First-principles data

Calculations on cubic dirubidium sulfide with HSE06@PBE yield a calculated min. direct gap of 3.288 eV.

With r²SCAN, we obtain for HfO9SnSr3Ti (Amm2, No. 38) an orientationally averaged effective hole mass (harmonic average) of 1.287 m0.